Computed values

| crystal | space group | case | functional | remark | direct multiphonon capture cross-section at 300 K (electron capture at charge -1) [cm²] |
|---|---|---|---|---|---|
| wurtzite GaN | P63mc | vacancy–Sn defect pair (V_Ga–Sn_Ga), spin magnetic moments of 1 and 0 μB in charge states -1 and -2, respectively | r2SCAN + one-dimensional multiphonon theory with HSE06 coupling | such values missed their lab check badly, and real capture can be far faster | 7e-20 |